{"formula": "Ge(100)-(2×1), with one H on each dimer atom", "case": "surface Ge atom (bonded to 3 Ge, and to Al of the adsorbate; 0.1 Å above the adsorbate-free surface's top heavy atom) beside the adsorbed product of the step Ge-H* + AlMe2(OiPr) → Ge-AlMe(OiPr)* + CH4, coverage 0.78 per nm²", "xc": "r2SCAN+rVV10", "remark": "the product may have lower forms", "Ge-Ge bond length (min) [Å]": 2.46, "largest bond length d(Ge–Ge) [Å]": 2.51, "Ge–Al bond length to the adsorbate [Å]": 2.46}